Computed values

crystal	symmetry	theory	result
Ca₂PtPuO₆	C2/m	r²SCAN+U	electrons per atom (filled shells, O 2p) 4.8; band centre from the valence band top (filled shells, O 2p) -3.79 eV
CaLa2ZnN	P4/mmm	r²SCAN+rVV10	electrons per atom (filled shells, N 2p) 4.2; band centre from the Fermi level (filled shells, N 2p) -2.86 eV
BaPt3	R-3m	r2SCAN meta-GGA	electrons per atom (filled shells, Ba 5p) 6.0; band centre from the Fermi level (filled shells, Ba 5p) -13.59 eV; electrons per atom (filled shells, Pt 5d) 9.1; band centre from the Fermi level (filled shells, Pt 5d) -3.04 eV
mercuric cyanamide	P2₁/c	r²SCAN+rVV10	electrons per atom (filled shells, Hg 5d) 9.8; band centre from the valence band top (filled shells, Hg 5d) -6.10 eV; electrons per atom (filled shells, C 2p) 2.0; band centre from the valence band top (filled shells, C 2p) -4.92 eV; electrons per atom (filled shells, N 2p) 4.0; band centre from the valence band top (filled shells, N 2p) -4.04 eV
C₁₃H₁₅Fe₂O₆PS₂	P1̄	r²SCAN+rVV10	electrons per atom (filled shells, P 3p) 2.4; band centre from the valence band top (filled shells, P 3p) -3.86 eV; electrons per atom (filled shells, O 2p) 4.4; band centre from the valence band top (filled shells, O 2p) -5.90 eV; electrons per atom (filled shells, S 3p) 4.2; band centre from the valence band top (filled shells, S 3p) -2.84 eV
LuCu₃Fe₄O₁₂	Im3̄	r²SCAN+U	electrons per atom (filled shells, Fe 3d) 5.6; band centre from the valence band top (filled shells, Fe 3d) -5.52 eV; electrons per atom (filled shells, O 2p) 5.1; band centre from the valence band top (filled shells, O 2p) -3.09 eV
ZrTi₃	Cmcm	r2SCAN meta-GGA	electrons per atom (filled shells, Zr 4d) 3.3; band centre from the Fermi level (filled shells, Zr 4d) -1.74 eV; electrons per atom (filled shells, Ti 3d) 2.9; band centre from the Fermi level (filled shells, Ti 3d) -1.34 eV
AgIn₁₂Sn₆	R3̄	r2SCAN meta-GGA	electrons per atom (filled shells, Sn 5s) 1.6; band centre from the Fermi level (filled shells, Sn 5s) -6.52 eV; electrons per atom (filled shells, Sn 5p) 2.3; band centre from the Fermi level (filled shells, Sn 5p) -3.15 eV
CuIn₅S₈	F4̄3m	r2SCAN meta-GGA	electrons per atom (filled shells, Cu 3d) 9.8; band centre from the valence band top (filled shells, Cu 3d) -1.07 eV; electrons per atom (filled shells, In 5s) 0.9; band centre from the valence band top (filled shells, In 5s) -6.55 eV; electrons per atom (filled shells, In 5p) 1.5; electrons per atom (filled shells, S 3p) 4.7
ZrNbNi₂Ge₄	P4mm	r2SCAN meta-GGA	electrons per atom (filled shells, Zr 4d) 3.2; band centre from the Fermi level (filled shells, Zr 4d) -2.45 eV; electrons per atom (filled shells, Nb 4d) 4.4; band centre from the Fermi level (filled shells, Nb 4d) -2.59 eV; electrons per atom (filled shells, Ni 3d) 8.8; band centre from the Fermi level (filled shells, Ni 3d) -2.37 eV
Tl₂ScGaI₆	R3	r²SCAN+rVV10	electrons per atom (filled shells, Ga 4p) 1.1; electrons per atom (filled shells, I 5p) 5.3; band centre from the valence band top (filled shells, I 5p) -1.96 eV
La₁₂Co₇Al	R3̄	r2SCAN meta-GGA	electrons per atom (filled shells, Al 3p) 2.3; band centre from the Fermi level (filled shells, Al 3p) -3.08 eV
SnSbO₄	I4₁md	r2SCAN meta-GGA	electrons per atom (filled shells, Sn 5s) 0.7; band centre from the Fermi level (filled shells, Sn 5s) -9.43 eV; electrons per atom (filled shells, Sn 5p) 0.9; band centre from the Fermi level (filled shells, Sn 5p) -7.01 eV; electrons per atom (filled shells, Sb 5s) 1.2; band centre from the Fermi level (filled shells, Sb 5s) -8.72 eV
PaBr₄F	I4/m	r²SCAN+rVV10	electrons per atom (filled shells, F 2p) 5.3; band centre from the valence band top (filled shells, F 2p) -5.55 eV
Pd₆Au₅In	Cmmm	r2SCAN meta-GGA	electrons per atom (filled shells, In 5p) 2.0; band centre from the Fermi level (filled shells, In 5p) -3.90 eV
Sr₄Nb₂O₉	C2/c	r2SCAN meta-GGA	electrons per atom (filled shells, Nb 4d) 2.6; band centre from the valence band top (filled shells, Nb 4d) -3.38 eV; electrons per atom (filled shells, O 2p) 5.1; band centre from the valence band top (filled shells, O 2p) -1.85 eV